Computed values

Task: estimate the PBEsol result for CoCu₂Ni₂ (No. 160) (-1% biaxial strain parallel to (0001)).
Answer: εzz (z normal to the (0001) plane) 0.635 %